Ru₂Cu (space group I4/mcm), at the lattice parameters of Co₂Cu; GGA-PBE; average nearest-neighbor distance: 2.321 Å; mean bond length between the Ru site and its 5 nearest neighbours: 2.407 Å
SnCd₃S₄ (space group Pm), at the lattice parameters of SnGe₃S₄; rev-vdW-DF2; average nearest-neighbor distance: 2.653 Å; mean bond length between the Cd site and its 3 nearest neighbours: 2.705 Å